First-principles data

- the second transition state in the aqueous oxidation of the Si-As bond of Si(OH)3-AsH2 (a cluster model of arsenic-doped silicon) by HO2⁻, 3 further explicit waters, etchant at 1 mol/L, multistep oxidation; at this point: As-O forms, Si-As breaks, O-O breaks and H transfer: B3LYP-D4/C-PCM silicon–arsenic separation along the bond to the leaving group 2.647 Å, magnitude of the unstable-mode frequency 360 cm⁻¹
- the intermediate in the aqueous oxidation of the Si-As bond of Si(OH)3-AsH2 (a cluster model of arsenic-doped silicon) by HO2⁻, 3 further explicit waters, etchant at 1 mol/L, multistep oxidation; at this point: adduct: B3LYP-D4/C-PCM silicon–arsenic separation along the bond to the leaving group 2.416 Å
- the second transition state in the aqueous cleavage of the Si-As bond of SiH2(OH)-AsH2 (a cluster model of arsenic-doped silicon) by HF2⁻, 3 further explicit waters, etchant at 1 mol/L, associative path; at this point: Si-As breaks and H transfer: B3LYP-D4/C-PCM silicon–arsenic separation along the bond to the leaving group 2.945 Å, magnitude of the unstable-mode frequency 331 cm⁻¹
- first intermediate in the aqueous oxidation of the Si-As bond of SiH2(OH)-AsH2 (a cluster model of arsenic-doped silicon) by peracetic acid, 3 further explicit waters, etchant at 1 mol/L, multistep oxidation; at this point: with the bond whole after the oxidant has split: B3LYP-D4/C-PCM silicon–arsenic separation along the bond to the leaving group 2.404 Å